Crystal  Case  Functional  Remark  Hf 4f7/2 binding energy (referenced to the vacuum level of the adsorbate-free surface, calibrated to one measured line) [eV]
clean ($\bar{1}$11) face of HfO$_{2}$ in the monoclinic phase  Hf atom (in C6H18HfN3; bonded to 3 N, and to 3 O of the surface) of the adsorbed product of the step Hf(NMe2)4 → Hf(NMe2)3* + NMe2*, adsorbate coverage of 0.76 per nm²  PBEsol ΔSCF on r²SCAN+rVV10 geometries  its lab check passed, but had no case like this; its calibration, in a metal, may not carry over; the product may have lower forms; less sure for a transition metal in a compound  20.83